According to hybrid DFT (HSE06), the (Vac$_{O}$–Y$_{Zr}$) defect complex in HZO [Pc] (polar orthorhombic phase, Hf and Zr in alternate (001) planes, charge 0, spin 1/2, on the O site with 1 Hf and 2 Zr at a mean 2.11 Å, about C1 symmetry, nucleus: O with 2 Zr at 2.10 to 2.36 Å and 2 Hf at 2.17 to 2.20 Å, 2.2 Å from the atom with the most spin) has a ¹⁷O isotropic hyperfine coupling constant of -13.0 MHz, an anisotropic ¹⁷O hyperfine coupling constant b (A∥ = a + 2b) of -4.71 MHz, a spin density integrated over the atom's Voronoi cell of 0.073 electrons, a s-orbital spin population in the atom's PAW sphere of 0.001 electrons and an atomic p spin population ρ$_p$ (PAW sphere) of 0.018 electrons. According to PBEsol on HSE06 geometries, Pt$_{i}$ in alpha-aluminum oxide [R-3c] (charge +1, spin 1/2, about C1 symmetry, nucleus: O with 4 Al at 1.91 to 2.03 Å and 1 Pt at 2.31 Å, 2.31 Å from the atom with the most spin) has a ¹⁷O isotropic hyperfine coupling constant of -57.8 MHz, an anisotropic ¹⁷O hyperfine coupling constant b (A∥ = a + 2b) of -14.4 MHz, a ¹⁷O quadrupolar coupling constant C$_Q$ of 1.57 MHz and a spin density integrated over the atom's Voronoi cell of 0.091 electrons.